Simulation summary

r²SCAN gives Sc2Pt4Al3 (Cmce) an interband ε2 (0.5 eV) of 61, an interband ε2 (0.75 eV) of 60, an interband ε2 (1 eV) of 37, an interband ε2 (1.25 eV) of 28, an interband ε2 (1.5 eV) of 24 and an interband ε2 (2 eV) of 17.
r²SCAN predicts that CuAu2Zn4 (R-3m) has an interband ε2 (0.5 eV) of 92, an interband ε2 (0.75 eV) of 72, an interband ε2 (1 eV) of 42, an interband ε2 (1.25 eV) of 27, an interband ε2 (1.5 eV) of 17 and an interband ε2 (2 eV) of 6.4.
r²SCAN gives MgNbNi2Sn2 (R3m) an interband ε2 (3 eV) of 16 and an interband ε2 (5 eV) of 12.
r²SCAN predicts that TiCu2Zn3 (P4/mmm) has an interband ε2 (3 eV) of 14 and an interband ε2 (5 eV) of 7.4.
r²SCAN predicts that Y2Cu3ZnGe4 (P-4m2) has an interband ε2 (0.5 eV) of 39, an interband ε2 (0.75 eV) of 20, an interband ε2 (1 eV) of 28, an interband ε2 (1.25 eV) of 22, an interband ε2 (1.5 eV) of 22 and an interband ε2 (2 eV) of 24.
r²SCAN predicts that LiThPt2Ga2 (P-3m1) has an interband ε2 (0.5 eV) of 100, an interband ε2 (0.75 eV) of 54, an interband ε2 (1 eV) of 32, an interband ε2 (1.25 eV) of 28, an interband ε2 (1.5 eV) of 22 and an interband ε2 (2 eV) of 11.
r²SCAN gives BaAg2Zn3 (P6/mmm) an interband ε2 (3 eV) of 5.0 and an interband ε2 (5 eV) of 5.1.
r²SCAN predicts that Ca3Ag3In8 (Immm) has an interband ε2 (0.5 eV) of 41, an interband ε2 (0.75 eV) of 42, an interband ε2 (1 eV) of 43, an interband ε2 (1.25 eV) of 42, an interband ε2 (1.5 eV) of 31 and an interband ε2 (2 eV) of 27.
r²SCAN gives Pd4Au3Ga2 (C2/m) an interband ε2 (3 eV) of 9.2 and an interband ε2 (5 eV) of 6.2.
r²SCAN predicts that Ru4RhPt (C2/m) has an interband ε2 (3 eV) of 21 and an interband ε2 (5 eV) of 4.4.
r²SCAN gives CaAu2Ga (R-3m) an interband ε2 (3 eV) of 4.2 and an interband ε2 (5 eV) of 5.7.
r²SCAN predicts that Ca6Zn5In (Cmmm) has an interband ε2 (3 eV) of 5.9 and an interband ε2 (5 eV) of 4.1.
r²SCAN predicts that Hf3CoAl3Ge2 (P-62m) has an interband ε2 (0.5 eV) of 44, an interband ε2 (0.75 eV) of 25, an interband ε2 (1 eV) of 21, an interband ε2 (1.25 eV) of 23, an interband ε2 (1.5 eV) of 21 and an interband ε2 (2 eV) of 24.
r²SCAN gives Y2NiSn (P21/m) an interband ε2 (0.5 eV) of 29, an interband ε2 (0.75 eV) of 31, an interband ε2 (1 eV) of 36, an interband ε2 (1.25 eV) of 27, an interband ε2 (1.5 eV) of 20 and an interband ε2 (2 eV) of 19.
r²SCAN gives Zr6RuTe2 (P-62m) an interband ε2 (3 eV) of 15 and an interband ε2 (5 eV) of 7.5.
r²SCAN predicts that SrPd4In6 (P-6m2) has an interband ε2 (0.5 eV) of 104, an interband ε2 (0.75 eV) of 80, an interband ε2 (1 eV) of 37, an interband ε2 (1.25 eV) of 28, an interband ε2 (1.5 eV) of 24 and an interband ε2 (2 eV) of 13.